1. CaRu2S5O (Cm): SevenNet-0 (machine-learned potential) (remark: doubtful: the cell and its end members may not have kept one structure) energy of mixing ΔE_mix (reference states: CaRu2O6 and CaRu2S6, both in space group P-31m) 89.79 meV atom⁻¹